Formula	Case	Method	Remark	(+1/-1) charge transition level above the VBM of GaAs [eV]
single As vacancy near where Al2O3 meets the Ga-terminated (001) face of GaAs	4.7 Å into the GaAs from interface 1, the upper cation-terminated (001) face of GaAs against Al2O3, site bonded to 4 Ga	TASK	one site in one model; the same calculation in HSE06 missed its lab check	0.62